[PBEsol] NaBe2Zn2P3 in C2/m, #12: alloy formation enthalpy from the R-3m parent compounds NaBe4P3 and NaZn4P3 = 67.87 meV per atom